First-principles data

| formula | system | functional | ⁶⁷Zn quadrupolar coupling constant CQ [MHz] | net unpaired spin inside the atomic Voronoi polyhedron [electrons] |
|---|---|---|---|---|
| GaN | Mn-Zn pair (MnGa–ZnGa), charge 0, spin 3/2, about Cs symmetry, nucleus: Zn with 4 N at 2.00 to 2.13 Å, part of the defect, 3.2 Å from the atom with the most spin | PBEsol on HSE06 geometries | 22.9 | 0.004 |